Calculated properties

- ThSrLi2F8 [I-4, #82]: HSE06 calculated band gap 9.75 eV
- rhombohedral sodium hexafluoroarsenate [R-3, #148]: HSE06 calculated band gap 8.29 eV
- IrInCa2O6 [P21/c, #14]: HSE06 calculated band gap 1.40 eV
- Li2TlF5 [Cmcm]: r2SCAN calculated band gap 3.57 eV
- FeMnLiF6 [P321, #150]: r²SCAN+U calculated band gap 1.98 eV
- BiU3N4 [P4/mmm]: HSE06 calculated band gap 0.00 eV
- Nb3VSe8 [R-3m]: HSE06 calculated band gap 0.00 eV
- Li2OHI [Pnma, #62]: HSE06 calculated band gap 5.45 eV
- Ir4HfScSi2 [Amm2, #38]: r2SCAN calculated band gap 0.00 eV
- NpPr3K4S8 [R-3m, #166]: HSE06 (remark: 4f levels left out) calculated band gap 1.82 eV
- Pt2ZnK2O6 [C2/m, #12]: HSE06 calculated band gap 3.68 eV
- ScZrInGa [P4mm]: r2SCAN calculated band gap 0.00 eV